Calculated properties

Er2Pd6Be (Fm-3m), (111) surface by RPBE -> carbon adsorption energy calculated with the RPBE functional 3.68 eV, CH3 adsorption energy using the revised PBE functional of Hammer, Hansen and Nørskov 0.97 eV, ΔE_C* − ΔE_CH3* from RPBE 2.71 eV
Co3Mn2Ge (Cmmm), (132)-oriented surface by r²SCAN -> vacuum work function 4.39 eV
InSc2Au2AgO6 (C2/m) by r²SCAN -> shear modulus G 40 GPa, tensile modulus 110 GPa
Y4Pd3 (I-43d) by r²SCAN -> density ρ 6.65 g cm⁻³, decomposition energy (negative if stable) 56 meV/atom, cohesive energy 4.85 eV/atom, D(EF) 0.53 per eV per atom
Cs3RbSO4Te (Pmc21), ion: Cu, by: interstitial, directions: 1 by HSE06 (on a learned potential's structures, which DFT didn't relax again where its forces were small, with any size correction from that potential's own relaxations, and in HSE06's lattice) -> HSE06 migration barrier of interstitial Cu along the lowest-energy path 1.15 eV
InPdNiAc2 (Amm2) by r²SCAN -> volume 26.6 Å^3/atom
Mn8VSi2B9 (Cmcm) by r²SCAN (remark: the magnetic order is undecided) -> largest atomic magnetic moment 2.25 μB, magnetization 0.96 T, FM stabilisation energy against the most favourable competing order 1 meV per magnetic atom
Ti16Ru15Te (Fm-3m) by r²SCAN -> volume 14.7 Å^3/atom
Mg10Li2N3F13 (I4/mmm) by r2SCAN+rVV10 -> shear modulus G 74 GPa, tensile modulus 180 GPa
Pt3SrO6 (C2/m) by r²SCAN -> ΔEf -0.98 eV/atom
Cd4Hg6AgGdTe4Se8 (P1) by r2SCAN+rVV10 -> calculated Eg 0.33 eV
Ga2RhHf6 (P-62m) by r²SCAN -> shear modulus G 65 GPa, tensile modulus 167 GPa
MoGeSb (P4/nmm), (110)-oriented surface by GGA-PBEsol -> E_surf 0.83 J/m²
Re2W3Ta2Sc2 (P-3m1), (0001)-oriented surface by r2SCAN+rVV10 -> vacuum work function 3.47 eV
Cr9Si2O15(CH3)2(BO3) (P-3) by r2SCAN+U+rVV10 -> magnetic moment 0.00 Bohr magnetons per atom
LaCeTiO5 (P21/m) by r²SCAN -> shear modulus G 52 GPa, tensile modulus 137 GPa